r2SCAN-D4/SMD//B3LYP-D4 gives the aqueous cleavage of the Si-O bond of Si(CH3)3-OSi(OH)3 (a cluster model of a silylated oxide or low-k film) by HO2⁻ (keeping its O-O bond) (3 further explicit waters, etchant at 1 mol/L, associative path) (remark: this method missed its lab check; in ωB97M-V/SMD it lies below a neighboring minimum, so is no barrier from that side) a ΔG‡(TS1) vs. separated reactants (Si–O formation, 25 °C) of 50.2 kJ/mol. optB88-vdW on rev-vdW-DF2 geometries gives an ordered monolayer of the silanetriol C11H26O3Si (O-H* + R-Si(OH)3 → O-Si(OH)2R* + H2O, R = undecyl) on OH/NH-terminated β-Si3N4(0001) (6.0 and 6.0 nm⁻², respectively) (4 molecules per nm², 2 per cell) (remark: not checked against measurements; the silanes aren't cross-linked) a monolayer formation energy per molecule from the uncoated substrate and the vapor (negative values favorable) of -1.49 eV.